Simulation summary

| formula | space group | functional | spin splitting of the valence band [meV] | valence-band spin-splitting coefficient α [eV Å] | CB spin splitting [meV] | spin-splitting strength α in the conduction band [eV Å] |
|---|---|---|---|---|---|---|
| triclinic C12H12N10O10S2Zn | P-1, #2 | r2SCAN + spin-orbit coupling | 0.00 | 0.00 | 0.00 | 0.00 |